formula & space group & case & method & result \\
\hline
SbNi6AsO12 & F-43m & - & PBE+U & average volume per atom 10.8 Å3/atom \\
Fe2Co3Ni3 & P-4m2 & - & SevenNet-l3i5 (machine-learned potential) & heat of formation -0.05 eV atom⁻¹ \\
w-BN & P6$_{3}$mc & -1% uniaxial strain along [1-100] & PBEsol & strain energy per atom 1.710 meV atom⁻¹; stress along the uniaxial loading direction (positive for tension) -9.315 GPa \\
ZrTiSe$_{4}$ & P2/m & -0.75% biaxial strain in the (100) plane & r2SCAN+D3(BJ) & a 6.107 angstrom; lattice constant b 3.643 angstrom; c-axis lattice parameter 6.313 angstrom; density 5.379 g/cc; mean nearest-neighbor separation 2.585 angstrom; shortest Ti–X distance (X in the first shell) 2.570 angstrom \\